DFT results

Formula & Space group & Case & Method & Remark & Result & experiment \\
\hline
ε-FeSi & P2_13 & biaxial ε∥ = +1%, (111) plane & PBEsol & doubtful: the gap is so narrow that the bands may be crossed or inverted & theoretical energy band gap 0.12 eV & unstrained FeSi (B20 (ε), P213): band gap 0.05 eV \\
Lu2PCl2Br & P2/m & - & PET-OMat-S+D3(BJ) (machine-learned potential) & without LO-TO splitting & highest optical phonon frequency at Γ 378 cm^-1 & - \\